lead iron tantalate [P4/mmm, tetragonal], +0.8% biaxial strain in the (001) plane
functional: DFT-r2SCAN
remark: not the ground state; doubtful
average volume per atom: 13 Å³/atom